Calculated properties

dissociation of gaseous Cr(OH)2 into Cr(OH) and OH by PBE0-D3(BJ)//ωB97X-D3(BJ) (remark: not checked against measurements) → bond dissociation energy (BDE) at 0 K 3.97 eV
Cl atom loss from gaseous GaClBr2 to form GaBr2 by r2SCAN-D4//ωB97X-D3(BJ) (remark: not checked against measurements) → bond dissociation energy (BDE) at 0 K 4.00 eV
F atom loss from gaseous RuF3(NH2) to form RuF2(NH2) by ωB97M-V//ωB97X-D3(BJ) (remark: not checked against measurements; a ground state's spin is unsure) → bond dissociation energy (BDE) at 0 K 3.33 eV
Cl atom loss from gaseous TaF3Cl to form TaF3 by PBE0-D3(BJ)//ωB97X-D3(BJ) (remark: not checked against measurements) → bond dissociation energy (BDE) at 0 K 4.24 eV
F atom loss from gaseous RuO2F to form RuO2 by r2SCAN-D4//ωB97X-D3(BJ) (remark: not checked against measurements) → bond dissociation energy (BDE) at 0 K 4.70 eV
gas-phase dissociation SiMe3(OPh) → SiMe3 + OPh by r2SCAN-D4//ωB97X-D3(BJ) (remark: not checked against measurements) → bond dissociation energy (BDE) at 0 K 4.03 eV
O atom loss from gaseous AsO(OH) to form As(OH) by PBE0-D3(BJ)//ωB97X-D3(BJ) (remark: not checked against measurements) → bond dissociation energy (BDE) at 0 K 5.40 eV
gas-phase dissociation Hf(NMe2)2(NEtMe) → Hf(NMe2)(NEtMe) + NMe2 by r2SCAN-D4//ωB97X-D3(BJ) (remark: not checked against measurements) → bond dissociation energy (BDE) at 0 K 4.05 eV
the gas-phase dissociation NbO(OH)2 → Nb(OH)2 + O by ωB97M-V//ωB97X-D3(BJ) (remark: not checked against measurements) → bond dissociation energy (BDE) at 0 K 7.20 eV
F atom loss from gaseous SiFBr3 to form SiBr3 by PBE0-D3(BJ)//ωB97X-D3(BJ) (remark: not checked against measurements) → bond dissociation energy (BDE) at 0 K 6.12 eV
Cl atom loss from gaseous LaCl2 to form LaCl by PBE0-D3(BJ)//ωB97X-D3(BJ) (remark: not checked against measurements; a ground state's spin is unsure) → bond dissociation energy (BDE) at 0 K 5.20 eV
gas-phase dissociation TiCp(OMe) → Ti(OMe) + Cp by PBE0-D3(BJ)//ωB97X-D3(BJ) (remark: not checked against measurements; a ground state's spin is unsure) → bond dissociation energy (BDE) at 0 K 4.50 eV
O atom loss from gaseous TaOI2 to form TaI2 by PBE0-D3(BJ)//ωB97X-D3(BJ) (remark: not checked against measurements; a ground state's spin is unsure) → bond dissociation energy (BDE) at 0 K 7.95 eV
the gas-phase dissociation mmp → CH3OCH2C(O)CH3 + CH3, parent molecule: 1-methoxy-2-methyl-2-propoxyl radical by CCSD(T)//ωB97X-D3(BJ) (remark: not checked against measurements) → bond dissociation energy (BDE) at 0 K 0.18 eV
the gas-phase dissociation NH2Br → NHBr + H by PBE0-D3(BJ)//ωB97X-D3(BJ) (remark: not checked against measurements) → bond dissociation energy (BDE) at 0 K 3.80 eV
H atom loss from gaseous HCS to form CS by CCSD(T)//ωB97X-D3(BJ) (remark: not checked against measurements) → bond dissociation energy (BDE) at 0 K 2.11 eV
the gas-phase dissociation GaMe2(PH3) → GaMe2 + PH3 by CCSD(T)//ωB97X-D3(BJ) (remark: not checked against measurements) → bond dissociation energy (BDE) at 0 K 0.28 eV
dissociation of gaseous Rh(OAc)2 into Rh(OAc) and OAc by ωB97M-V//ωB97X-D3(BJ) (remark: not checked against measurements) → bond dissociation energy (BDE) at 0 K 4.05 eV
F atom loss from gaseous WF4Cl2 to form WF3Cl2 by ωB97M-V//ωB97X-D3(BJ) (remark: not checked against measurements) → bond dissociation energy (BDE) at 0 K 4.23 eV
the gas-phase dissociation WHF3 → WF3 + H by B2GP-PLYP-D3(BJ)//ωB97X-D3(BJ) (remark: not checked against measurements; a ground state's spin is unsure) → bond dissociation energy (BDE) at 0 K 2.80 eV
dissociation of gaseous Ga(NCO)2 into Ga(NCO) and NCO by CCSD(T)//ωB97X-D3(BJ) (remark: not checked against measurements) → bond dissociation energy (BDE) at 0 K 2.05 eV
the gas-phase dissociation SbOBr3 → SbBr3 + O by ωB97M-V//ωB97X-D3(BJ) (remark: not checked against measurements) → bond dissociation energy (BDE) at 0 K 2.27 eV
gas-phase dissociation SiH2(OEt)2 → SiH2(OEt) + OEt by B2GP-PLYP-D3(BJ)//ωB97X-D3(BJ) (remark: not checked against measurements; a structure keeps a stray imaginary mode) → bond dissociation energy (BDE) at 0 K 5.01 eV
reaction B(AsH3)(g) → B(g) + AsH3(g) by ωB97M-V//ωB97X-D3(BJ) (remark: not checked against measurements) → bond dissociation energy (BDE) at 0 K 0.18 eV